DFT results

formula  system  method  bond length from Pd to the ligand's ring N [Å]  shortest bond length from Pd to water [Å]  longest bond length from Pd to water [Å]
[Pd(C2H3N3)(H2O)3]2+ cation in aqueous media  square planar, singlet, ligand bound by 1 ring N, protonated at ring N; ligand, in any protonation state: 1,2,4-triazole  B3LYP-D4/C-PCM with no outer waters  1.982  2.043  2.071